Simulation summary

Calculations on ZnHfO₃ [No. 148] with r²SCAN+rVV10 yield an atomic volume of 11 A^3/atom.

With HSE06, we obtain for ZrVC [I-42d] a N(E) within ~0.4 eV of E_F of 0.411 states/eV per atom.

With r2SCAN, we obtain for Cd₃Hg₂SeTe₄ [No. 119] a lowest zone-center optical phonon frequency (negative if imaginary) of 19.17 cm^-1.

Calculations on NbW₃TiC₅ [No. 156] with PET-OMat-S (machine-learned potential) yield a ΔH_f of -0.2 eV per atom.